Calculated properties

monoclinic hafnium dioxide in P2$_1$/c, fluorine interstitial defect adjacent to a hydrogen interstitial defect ($\mathrm{F_{i}}$–$\mathrm{H_{i}}$), charge +1, spin 1/2, about C1 symmetry, nucleus: Hf with 7 O at 2.05 to 2.32 Å and 1 F at 2.22 Å, 2.21 Å from the atom with the most spin by DD-PBE0 on HSE06 geometries (remark: the isotropic part lacks core polarization) => isotropic ¹⁷⁷Hf hyperfine coupling a -8.36 MHz, axial ¹⁷⁷Hf hyperfine coupling b (A∥ = a + 2b) 0.96 MHz